Calculated properties

Calculations on Cu2O (space group Pn-3m) (+1.2% biaxial strain in the (111) plane) with DFT (PBEsol) yield a lowest Γ-point phonon frequency excluding acoustic modes (imaginary reported as negative) of 59.90 cm^-1. Calculations on TaNbBi2 (space group Imm2) with DFT (PBEsol) yield a lowest Γ-point phonon frequency excluding acoustic modes (imaginary reported as negative) of 81.33 cm^-1. Calculations on rhombohedral NbKSe₃ (space group R3m) with MACE-MPA-0 (machine-learned potential) yield a lowest Γ-point phonon frequency excluding acoustic modes (imaginary reported as negative) of 33.52 cm^-1. Calculations on monoclinic AlB₅N₅P (space group Cm) with PET-MAD-S 1.6+D3(BJ) (machine-learned potential) yield a lowest Γ-point phonon frequency excluding acoustic modes (imaginary reported as negative) of 38.98 cm^-1. Calculations on InGaN2 (space group P-4m2) with PET-OMAD-S+D3(BJ) (machine-learned potential) yield a lowest Γ-point phonon frequency excluding acoustic modes (imaginary reported as negative) of 139.1 cm^-1. Calculations on BaMgAs (space group I4/mmm) with DFT (PBEsol) (remark: doubtful: it relaxed to a cell whose proportions differ from the given one's by over 8%) yield a lowest Γ-point phonon frequency excluding acoustic modes (imaginary reported as negative) of -98.30 cm^-1. Calculations on Mn2CrCo (space group Pmm2) with MEAM (force field) yield a lowest Γ-point phonon frequency excluding acoustic modes (imaginary reported as negative) of 104.9 cm^-1. Calculations on Re (space group P63/mmc) with EAM (force field) yield a lowest Γ-point phonon frequency excluding acoustic modes (imaginary reported as negative) of 87.92 cm^-1. With PET-OMAD-S+D3(BJ) (machine-learned potential), we obtain for 6H-cadmium(II) iodide (space group P3̄m1) (biaxially strained by -1.5% in the (0001) plane) a lowest Γ-point phonon frequency excluding acoustic modes (imaginary reported as negative) of 17.88 cm^-1. With PET-MAD-S 1.6 (machine-learned potential), we obtain for tetragonal WHfS₅ (space group I4mm) a lowest Γ-point phonon frequency excluding acoustic modes (imaginary reported as negative) of -70.29 cm^-1. Calculations on matlockite-type BaFCl with MACE-MPA-0 (machine-learned potential) yield a lowest Γ-point phonon frequency excluding acoustic modes (imaginary reported as negative) of 72.76 cm^-1. Calculations on rhombohedral ZnNiSe₂ (space group R3̄m) (biaxially strained by -1.6% in the (0001) plane) with PET-OMat-S (machine-learned potential) yield a lowest Γ-point phonon frequency excluding acoustic modes (imaginary reported as negative) of 69.82 cm^-1. Calculations on w-boron nitride (space group P6₃mc) ([11̄00]–[112̄0] shear strain: +2.25%) with DFT (PBEsol) yield a lowest Γ-point phonon frequency excluding acoustic modes (imaginary reported as negative) of 466.6 cm^-1. With SevenNet-l3i5+D3(BJ) (machine-learned potential), we obtain for rock-salt zinc(II) oxide (space group Fm3̄m) (uniaxial [110] strain of -1%) a lowest Γ-point phonon frequency excluding acoustic modes (imaginary reported as negative) of 202.3 cm^-1. With rVV10, we obtain for tetragonal ordered CdS₀.₅Se₀.₅ (space group P4/nmm) a lowest Γ-point phonon frequency excluding acoustic modes (imaginary reported as negative) of 38.18 cm^-1. Calculations on trigonal ordered Cd₀.₅Zn₀.₅O (space group P3m1) (biaxially strained by -1.2% in the (0001) plane) with PET-OMAD-S (machine-learned potential) yield a lowest Γ-point phonon frequency excluding acoustic modes (imaginary reported as negative) of 62.68 cm^-1. With PET-OMAD-S (machine-learned potential), we obtain for cubic AuPd₃ (space group Pm3̄m) (same cell size and shape as Ag₃Au) a lowest Γ-point phonon frequency excluding acoustic modes (imaginary reported as negative) of 101.8 cm^-1. With DFT-LDA, we obtain for SrCd2As2 (space group P-3m1) (on the lattice of SrCd2Sb2) a lowest Γ-point phonon frequency excluding acoustic modes (imaginary reported as negative) of 55.05 cm^-1. Calculations on tetragonal ordered Sr₀.₅Ca₀.₅ZrO₃ (space group I4̄2m) with rigid-ion Morse (force field) yield a lowest Γ-point phonon frequency excluding acoustic modes (imaginary reported as negative) of -119.9 cm^-1. With MACE-MPA-0 (machine-learned potential), we obtain for cubic AgNa₃O (space group Pm3̄m) (biaxially strained by -1.6% in the (001) plane) a lowest Γ-point phonon frequency excluding acoustic modes (imaginary reported as negative) of 79.69 cm^-1. With DFT (r2SCAN), we obtain for trigonal InAlAsBi (space group P3m1) (same cell size and shape as InAlAsSb) a lowest Γ-point phonon frequency excluding acoustic modes (imaginary reported as negative) of 21.12 cm^-1. With optB88-vdW, we obtain for trigonal Mo₂W (space group P3̄m1) (biaxially strained by +1% in the (0001) plane) a lowest Γ-point phonon frequency excluding acoustic modes (imaginary reported as negative) of 164.6 cm^-1. Calculations on monoclinic Ge₃N₂P₂ (space group Pm) with SevenNet-0 (machine-learned potential) yield a lowest Γ-point phonon frequency excluding acoustic modes (imaginary reported as negative) of 34.32 cm^-1. With DFT (PBEsol), we obtain for trigonal ordered Cd₀.₅Zn₀.₅Te (space group P3m1) a lowest Γ-point phonon frequency excluding acoustic modes (imaginary reported as negative) of 30.71 cm^-1. With DFT (PBEsol), we obtain for CrB-type CaSi (space group Cmcm) (at 4 GPa) a lowest Γ-point phonon frequency excluding acoustic modes (imaginary reported as negative) of 163.3 cm^-1. With DFT-LDA, we obtain for orthorhombic GeZr₂O₆ (space group Immm) a lowest Γ-point phonon frequency excluding acoustic modes (imaginary reported as negative) of -296.7 cm^-1. With DFT (r2SCAN), we obtain for orthorhombic ordered Ge₀.₅Si₀.₅O₂ (space group Cmmm) ([001]–[100] shear strain: +2.25%) a lowest Γ-point phonon frequency excluding acoustic modes (imaginary reported as negative) of 194.4 cm^-1. Calculations on cubic SnTiBa₂O₆ (space group Fm3̄m) (biaxially strained by +2.4% in the (001) plane) with DFT (PBEsol) yield a lowest Γ-point phonon frequency excluding acoustic modes (imaginary reported as negative) of 101.7 cm^-1, an ε_∞ (isotropic average) of 5.386, an orientationally averaged refractive index in the long-wavelength limit of 2.321 and a double refraction (n_e − n_o) of 0.002. Calculations on hexagonal W₃NbSe₈ (space group P6̄m2) with r2SCAN+rVV10 yield a lowest Γ-point phonon frequency excluding acoustic modes (imaginary reported as negative) of 14.74 cm^-1. Calculations on NbP (space group I41md) with SevenNet-0 (machine-learned potential) yield a lowest Γ-point phonon frequency excluding acoustic modes (imaginary reported as negative) of 128.4 cm^-1. With PET-OMat-S (machine-learned potential), we obtain for rhombohedral copper antimony ditelluride (CuSbTe₂) (space group R3̄m) a lowest Γ-point phonon frequency excluding acoustic modes (imaginary reported as negative) of 29.54 cm^-1. With DFT (PBEsol), we obtain for rhombohedral InAgOS (space group R3m) a lowest Γ-point phonon frequency excluding acoustic modes (imaginary reported as negative) of 58.70 cm^-1.